First-principles data

DFT-PBEsol run on BaIn2HfO6 [P4/mmm] finished: direction-averaged hole mass mh (harmonic mean) = 0.671 m0
DFT-PBE run on TaNbO5 [P21/m], at 4 GPa finished: direction-averaged hole mass mh (harmonic mean) = 2.044 m0
DFT-PBEsol run on InGaO3 [Cm] finished: direction-averaged hole mass mh (harmonic mean) = 1.880 m0
DFT-PBE run on Li2Co3NbO8 [P63mc], +2.4% axial strain along [11-20] at fixed cross-section (remark: doubtful) finished: direction-averaged hole mass mh (harmonic mean) = 4.118 m0